r²SCAN run on ReMoS4, nanosheet, +3% biaxial strain in its plane finished: work function = 4.4 eV
PET-OMat-S (machine-learned potential) run on monoclinic ordered In0.5Ga0.5P0.25As0.75 [Pm, #6] (remark: without LO-TO splitting) finished: highest zone-center phonon = 301 cm⁻¹
r²SCAN+D3(BJ) run on tetragonal ordered MgS0.5Se0.5 [P-4m2, #115], +1.6% uniaxial strain along [001], other dimensions held finished: energy relative to the unstrained cell = 1.328 meV/atom, uniaxial stress, positive in tension = 1.101 GPa
PBEsol run on tetragonal CoMnAs [P4/nmm, #129] finished: magnetic moment = 1.0 μB per atom